* the aqueous cleavage of the Zr-O bond of Zr(OH)3-OSi(OH)3 (a cluster model of a silicate of Zr) by OH⁻, 3 further explicit waters, etchant at 1 mol/L, hydrolysis: r2SCAN-D4/SMD//B3LYP-D4 (remark: this method missed its lab check; the metal has fewer neighbors than in many solids, so may react far more easily than its film; the metal may hold too few waters; ωB97M-V's barriers on metals are below measured ones; forms with a further bridge, which can be much lower, were left out) overall free-energy barrier ΔG‡ (25 °C, largest climb from the reactants or any earlier minimum) 39.2 kJ mol⁻¹, log10 of the pseudo-first-order Eyring rate constant per bond in s⁻¹ at 25 °C and 1 mol/L etchant 5.9